Task: estimate the r²SCAN result for the Mo (bcc) grain boundary (Σ3, twist, (110) plane) with Sb solute (most favorable segregation site, 1 solute per 0.84 nm²).
Answer: minimum Sb-Mo distance from the solute 2.74 angstrom, net atomic charge of the Sb solute (Bader) -0.50 e and Voronoi volume of the Sb solute 16.7 Å3